{"formula": "Co2RuMgC", "sg": "P4/mmm, no. 123", "case": "+3% biaxial strain in the (001) plane", "xc": "DFT (LDA)", "net magnetic moment μ [μ_B/atom]": 0.4}
{"formula": "MnS2", "sg": "P63mc", "case": "-1.2% biaxial strain in the (0001) plane", "xc": "optPBE-vdW", "net magnetic moment μ [μ_B/atom]": 1.0}
{"formula": "Ta2FeTeS5", "sg": "Cm, no. 8", "xc": "DFT (LDA)", "net magnetic moment μ [μ_B/atom]": 0.2}
{"formula": "CrZrAs", "sg": "Pnma, no. 62", "xc": "DFT-PBEsol", "net magnetic moment μ [μ_B/atom]": 0.0}
{"formula": "Ni4RhFe", "sg": "Amm2, no. 38", "case": "+2% biaxial strain in the (001) plane", "xc": "DFT-PBEsol", "net magnetic moment μ [μ_B/atom]": 1.0}
{"formula": "L12 Pd3Cr", "sg": "Pm-3m, no. 221", "case": "+1.6% biaxial strain in the (001) plane", "xc": "DFT-PBEsol", "net magnetic moment μ [μ_B/atom]": 0.0}
{"formula": "Fe3GaZn2", "sg": "P4/mmm", "xc": "PBEsol+SOC", "remark": "doubtful", "net magnetic moment μ [μ_B/atom]": 1.0}
{"formula": "AgNi3", "sg": "Pm-3m, no. 221", "xc": "SCAN", "net magnetic moment μ [μ_B/atom]": 0.5}
{"formula": "UPd2Al3", "sg": "P6/mmm", "xc": "LDA+SOC", "remark": "not the ground state", "net magnetic moment μ [μ_B/atom]": 0.2}
{"formula": "NpN2", "sg": "Fm-3m, no. 225", "xc": "rMS-RPBEl", "net magnetic moment μ [μ_B/atom]": 0.3}
{"formula": "MoRb2OCl5", "sg": "I4mm, no. 107", "case": "+1% biaxial strain in the (110) plane", "xc": "OFR2", "net magnetic moment μ [μ_B/atom]": 0.1}
{"formula": "In4Ti7", "sg": "R-3m, no. 166", "case": "+1% uniaxial strain along [0001]", "xc": "DFT-r2SCAN", "remark": "doubtful", "net magnetic moment μ [μ_B/atom]": 0.6}
{"formula": "BiFe2NaO6", "sg": "R3, no. 146", "case": "spins alternating (0001) planes", "xc": "DFT-PBEsol", "net magnetic moment μ [μ_B/atom]": 0.2}
{"formula": "Pt6CoW", "sg": "Fmmm, no. 69", "xc": "DFT-r2SCAN", "net magnetic moment μ [μ_B/atom]": 0.3}
{"formula": "SrCo3", "sg": "R-3m", "xc": "DFT-r2SCAN", "net magnetic moment μ [μ_B/atom]": 1.1}
{"formula": "Ba2FeTaO6", "sg": "P4/mmm", "case": "+0.8% biaxial strain in the (001) plane", "xc": "GAM", "remark": "not the ground state", "net magnetic moment μ [μ_B/atom]": 0.5}